Computed values

At the HSE06 on r²SCAN geometries level, an O atom (neighbours Zn at 1.87 Å (which has 3 O), Zn at 1.98 Å (4 O), Zn at 2.08 Å (4 O), In at 2.20 Å (3 O); 2.55 Å from the defect) at an O vacancy (charge 0; the missing O was bonded to 3 In and 1 Zn; nearest metals In at 1.5 Å, In at 2.0 Å, Zn at 2.8 Å, In at 2.8 Å and In at 3.3 Å) in amorphous InGaZnO4 of low density (5.24 g/cm³) (remark: such values missed their lab check; a learned potential made the glass) shows an electric quadrupole coupling constant C_Q of the O-17 nucleus of -2.31 MHz and an EFG asymmetry parameter η of 0.79.
According to LAK on r²SCAN geometries, an O atom (bonded to 3 Ga; 2.86 Å from the defect) at an O vacancy (charge 0; the missing O was bonded to 3 Ga; nearest metals Ga at 1.5 Å, Ga at 1.7 Å, Ga at 2.2 Å, Ga at 3.3 Å and Ga at 3.5 Å) in Ga2O3 (amorphous) (remark: such values missed their lab check; a learned potential made the glass) has an electric quadrupole coupling constant C_Q of the O-17 nucleus of 4.82 MHz.
At the LAK on r²SCAN geometries level, an O atom (bonded to 3 In; to 4 In without the defect; 2.39 Å from the defect) at an O vacancy (charge +2; the missing O was bonded to 2 In, 1 Ga and 1 Zn; nearest metals In at 2.4 Å, In at 2.5 Å, Zn at 2.6 Å, Ga at 2.8 Å and Zn at 2.9 Å) in amorphous phase of In-Ga-Zn-O with 2:1:3 cation stoichiometry (remark: such values missed their lab check; a learned potential made the glass) shows an electric quadrupole coupling constant C_Q of the O-17 nucleus of 4.61 MHz.
According to r2SCAN, an O atom (bonded to 2 Ga and 1 Zn; 3.49 Å from the defect) at interstitial H (charge -1; as a hydroxyl; nearest metals Ga at 2.4 Å, Zn at 2.6 Å, Zn at 2.6 Å, In at 2.8 Å and Ga at 2.9 Å) in amorphous phase of In-Ga-Zn-O with 2:2:1 cation stoichiometry (remark: such values missed their lab check; a learned potential made the glass; it may ionize in a larger cell; metals trap two of the electrons, and in HSE06 such forms are almost never as stable as charge +1) has an electric quadrupole coupling constant C_Q of the O-17 nucleus of -4.27 MHz and an EFG asymmetry parameter η of 0.86.
According to HSE06 on r²SCAN geometries, an O atom (bonded to 4 In; 3.83 Å from the defect) at an O vacancy (charge +2; the missing O was bonded to 3 In; nearest metals In at 2.5 Å, In at 2.9 Å, In at 3.2 Å, In at 3.6 Å and In at 3.8 Å) in In2O3 (amorphous) (remark: such values missed their lab check; a learned potential made the glass; includes a lasting rearrangement of the glass; the sign means little, as η is near 1) has an electric quadrupole coupling constant C_Q of the O-17 nucleus of -2.82 MHz.
At the LAK on r²SCAN geometries level, an O atom (neighbours Zn at 1.96 Å (which has 4 O), Zn at 2.08 Å (4 O), In at 2.12 Å (6 O), In at 2.37 Å (5 O); 2.51 Å from the defect) at interstitial H (charge -1; as H on metal; nearest metals Zn at 1.7 Å, In at 1.9 Å, Zn at 2.6 Å, Zn at 2.8 Å and Zn at 3.2 Å) in non-crystalline In-Zn oxide of metal composition In:Zn = 1:3 (remark: such values missed their lab check; a learned potential made the glass; usually not the lowest form at this charge) shows an electric quadrupole coupling constant C_Q of the O-17 nucleus of 2.60 MHz and an EFG asymmetry parameter η of 0.67.
At the LAK on r²SCAN geometries level, an O atom (bonded to 1 In and 2 Ga; 1.79 Å from the defect) at interstitial H (charge +1; as a hydroxyl; nearest metals Ga at 2.4 Å, In at 2.7 Å, In at 2.8 Å, Ga at 3.1 Å and Ga at 3.3 Å) in non-crystalline In-Ga oxide of metal composition In:Ga = 1:1 (remark: such values missed their lab check; a learned potential made the glass) shows an electric quadrupole coupling constant C_Q of the O-17 nucleus of 4.00 MHz.
At the r²SCAN with semicore states level, an O atom (bonded to 2 In and 2 Zn at 1.90 to 2.35 Å) in amorphous phase of In-Ga-Zn-O with 4:2:3 cation stoichiometry (defect-free, quenched sample 5) (remark: such values missed their lab check; a learned potential made the glass) shows an electric quadrupole coupling constant C_Q of the O-17 nucleus of 1.12 MHz.
At the r2SCAN level, an O atom (bonded to 1 In and 3 Ga at 1.84 to 2.39 Å) in amorphous phase of In-Ga-Zn-O with 1:2:1 cation stoichiometry (defect-free, quenched sample 3) (remark: such values missed their lab check; a learned potential made the glass) shows an electric quadrupole coupling constant C_Q of the O-17 nucleus of 3.06 MHz and an EFG asymmetry parameter η of 0.77.
At the LAK on r²SCAN geometries level, an O atom (bonded to 1 In and 2 Ga; 3.32 Å from the defect) at an O vacancy (charge +2; the missing O was bonded to 3 Ga; nearest metals Ga at 1.8 Å, Ga at 2.1 Å, Ga at 2.3 Å, In at 2.8 Å and Ga at 3.3 Å) in amorphous In-Ga-Zn oxide (In:Ga:Zn = 1:4:1) (remark: such values missed their lab check; a learned potential made the glass; includes a lasting rearrangement of the glass) shows an electric quadrupole coupling constant C_Q of the O-17 nucleus of 4.88 MHz.
According to LAK on r²SCAN geometries, an O atom (bonded to 4 In at 2.19 to 2.30 Å) in amorphous phase of In-Ga-Zn-O with 10:1:1 cation stoichiometry (defect-free, quenched sample 3) (remark: such values missed their lab check; a learned potential made the glass) has an electric quadrupole coupling constant C_Q of the O-17 nucleus of 2.57 MHz.
At the r2SCAN level, an O atom (bonded to 2 In and 1 Ga; 3.17 Å from the defect) at interstitial H (charge +1; as a hydroxyl; nearest metals Zn at 2.5 Å, In at 2.7 Å, Zn at 2.8 Å, Ga at 3.0 Å and Zn at 3.0 Å) in amorphous phase of In-Ga-Zn-O with 1:3:2 cation stoichiometry (remark: such values missed their lab check; a learned potential made the glass) shows an electric quadrupole coupling constant C_Q of the O-17 nucleus of 4.13 MHz and an EFG asymmetry parameter η of 0.44.
According to LAK on r²SCAN geometries, an O atom (bonded to 4 Zn; 3.90 Å from the defect) at interstitial H (charge +1; as a hydroxyl; nearest metals Zn at 2.5 Å, Zn at 2.5 Å, Zn at 2.6 Å, Zn at 2.7 Å and Zn at 2.8 Å) in amorphous In-Zn oxide (In:Zn = 1:5) (remark: such values missed their lab check; a learned potential made the glass; includes a lasting rearrangement of the glass) has an electric quadrupole coupling constant C_Q of the O-17 nucleus of 1.45 MHz.
According to LAK on r²SCAN geometries, an O atom (bonded to 2 In and 1 Ga; 3.93 Å from the defect) at interstitial H (charge -1; as H on metal; nearest metals In at 1.8 Å, In at 2.1 Å, In at 3.1 Å, In at 3.5 Å and In at 3.7 Å) in non-crystalline In-Ga oxide of metal composition In:Ga = 3:1 (remark: such values missed their lab check; a learned potential made the glass; usually not the lowest form at this charge) has an electric quadrupole coupling constant C_Q of the O-17 nucleus of 4.33 MHz.
According to LAK on r²SCAN geometries, an O atom (bonded to 1 In, 1 Ga and 1 Zn at 1.89 to 2.06 Å) in amorphous In-Ga-Zn oxide (In:Ga:Zn = 1:1:2) (defect-free, quenched sample 6) (remark: such values missed their lab check; a learned potential made the glass) has an electric quadrupole coupling constant C_Q of the O-17 nucleus of 3.39 MHz.
According to LAK on r²SCAN geometries, an O atom (bonded to 3 In at 1.99 to 2.11 Å) in non-crystalline In-Zn oxide of metal composition In:Zn = 5:1 (defect-free, quenched sample 1) (remark: such values missed their lab check; a learned potential made the glass) has an electric quadrupole coupling constant C_Q of the O-17 nucleus of 4.26 MHz.
According to LAK on r²SCAN geometries, an O atom (bonded to 3 Ga; 2.89 Å from the defect) at an O vacancy holding one H (charge +1; as H on metal; the missing O was bonded to 2 Ga and 1 Zn; nearest metals Ga at 1.9 Å, Ga at 2.0 Å, Ga at 3.2 Å, Ga at 3.3 Å and Zn at 3.5 Å) in non-crystalline Ga-Zn oxide of metal composition Ga:Zn = 5:1 (remark: such values missed their lab check; a learned potential made the glass) has an electric quadrupole coupling constant C_Q of the O-17 nucleus of 5.71 MHz.
At the r2SCAN level, an O atom (bonded to 2 Ga and 1 Zn; 2.60 Å from the defect) at an O vacancy (charge +2; the missing O was bonded to 2 In and 2 Zn; nearest metals Zn at 2.2 Å, In at 2.4 Å, In at 2.5 Å, Zn at 2.7 Å and Ga at 3.4 Å) in amorphous In-Ga-Zn oxide (In:Ga:Zn = 3:1:1) (remark: such values missed their lab check; a learned potential made the glass) shows an electric quadrupole coupling constant C_Q of the O-17 nucleus of 5.74 MHz and an EFG asymmetry parameter η of 0.30.
At the LAK on r²SCAN geometries level, an O atom (bonded to 3 In and 1 Ga at 1.99 to 2.44 Å) in amorphous In-Ga-Zn oxide (In:Ga:Zn = 2:1:1) (defect-free, quenched sample 3) (remark: such values missed their lab check; a learned potential made the glass) shows an electric quadrupole coupling constant C_Q of the O-17 nucleus of -2.39 MHz.
According to LAK on r²SCAN geometries, an O atom (bonded to 1 In and 2 Ga; 3.28 Å from the defect) at an O vacancy (charge 0; the missing O was bonded to 2 In and 1 Ga; nearest metals In at 1.5 Å, In at 1.8 Å, Ga at 1.9 Å, Ga at 3.5 Å and In at 3.6 Å) in non-crystalline In-Ga oxide of metal composition In:Ga = 2:1 (remark: such values missed their lab check; a learned potential made the glass) has an electric quadrupole coupling constant C_Q of the O-17 nucleus of 5.28 MHz.
According to HSE06 on r²SCAN geometries, an O atom (bonded to 1 In, 2 Ga and 1 Zn; 2.68 Å from the defect) at interstitial H (charge -1; as a hydroxyl; nearest metals Zn at 2.5 Å, Ga at 2.6 Å, In at 2.8 Å, In at 2.9 Å and In at 3.0 Å) in amorphous In-Ga-Zn oxide (In:Ga:Zn = 2:3:1) (remark: such values missed their lab check; a learned potential made the glass; metals trap two of the electrons, and in HSE06 such forms are almost never as stable as charge +1; includes a lasting rearrangement of the glass) has an electric quadrupole coupling constant C_Q of the O-17 nucleus of -2.14 MHz.
According to r2SCAN, an O atom (bonded to 4 In; 2.84 Å from the defect) at interstitial H (charge -1; as H on metal; nearest metals In at 1.9 Å, In at 2.1 Å, In at 2.9 Å, In at 3.0 Å and Zn at 3.4 Å) in amorphous phase of In-Ga-Zn-O with 4:1:1 cation stoichiometry (remark: such values missed their lab check; a learned potential made the glass; usually not the lowest form at this charge) has an electric quadrupole coupling constant C_Q of the O-17 nucleus of -0.96 MHz and an EFG asymmetry parameter η of 0.51.
At the r²SCAN with semicore states level, an O atom (bonded to 2 Ga and 1 Zn at 1.82 to 2.00 Å) in amorphous Ga-Zn oxide (Ga:Zn = 2:1) (defect-free, quenched sample 1) (remark: such values missed their lab check; a learned potential made the glass) shows an electric quadrupole coupling constant C_Q of the O-17 nucleus of 4.92 MHz.
According to LAK on r²SCAN geometries, an O atom (bonded to 3 Ga; to 1 In and 2 Ga without the defect; 2.89 Å from the defect) at an O vacancy (charge 0; the missing O was bonded to 1 In and 2 Ga; nearest metals Ga at 1.4 Å, Ga at 2.0 Å, In at 2.1 Å, Ga at 3.4 Å and Ga at 3.4 Å) in amorphous In-Ga oxide (In:Ga = 1:2) (remark: such values missed their lab check; a learned potential made the glass) has an electric quadrupole coupling constant C_Q of the O-17 nucleus of 6.01 MHz.
According to r2SCAN, an O atom (bonded to 2 In and 1 Ga at 1.82 to 2.18 Å) in amorphous phase of In-Ga-Zn-O with 5:1:3 cation stoichiometry (defect-free, quenched sample 3) (remark: such values missed their lab check; a learned potential made the glass) has an electric quadrupole coupling constant C_Q of the O-17 nucleus of 5.48 MHz and an EFG asymmetry parameter η of 0.37.
At the r2SCAN level, an O atom (bonded to 1 In and 3 Zn at 1.90 to 2.46 Å) in amorphous phase of In-Ga-Zn-O with 1:1:4 cation stoichiometry (defect-free, quenched sample 1) (remark: such values missed their lab check; a learned potential made the glass) shows an electric quadrupole coupling constant C_Q of the O-17 nucleus of 2.38 MHz and an EFG asymmetry parameter η of 0.55.
According to r2SCAN, an O atom (bonded to 1 In and 3 Zn; 2.88 Å from the defect) at interstitial H (charge -1; as H on metal; nearest metals Zn at 1.6 Å, In at 2.3 Å, In at 2.5 Å, Zn at 2.8 Å and In at 3.1 Å) in non-crystalline In-Zn oxide of metal composition In:Zn = 1:2 (remark: such values missed their lab check; a learned potential made the glass; the structure isn't a minimum in HSE06; usually not the lowest form at this charge; includes a lasting rearrangement of the glass) has an electric quadrupole coupling constant C_Q of the O-17 nucleus of 2.44 MHz and an EFG asymmetry parameter η of 0.52.
According to LAK on r²SCAN geometries, an O atom (bonded to 1 Ga and 2 Zn at 1.80 to 1.93 Å) in non-crystalline Ga-Zn oxide of metal composition Ga:Zn = 1:2 (defect-free, quenched sample 1) (remark: such values missed their lab check; a learned potential made the glass) has an electric quadrupole coupling constant C_Q of the O-17 nucleus of 4.82 MHz.
At the r2SCAN level, an O atom (bonded to 2 In and 2 Zn; 3.69 Å from the defect) at an O vacancy holding one H (charge -1; as H on metal; the missing O was bonded to 3 In; nearest metals In at 1.9 Å, In at 2.2 Å, In at 2.4 Å, In at 2.5 Å and Ga at 3.6 Å) in amorphous In-Ga-Zn oxide (In:Ga:Zn = 5:1:6) (remark: such values missed their lab check; a learned potential made the glass; it may ionize in a larger cell; metals trap two of the electrons, and in HSE06 such forms are almost never as stable as charge +1; includes a lasting rearrangement of the glass) shows an electric quadrupole coupling constant C_Q of the O-17 nucleus of -2.17 MHz and an EFG asymmetry parameter η of 0.23.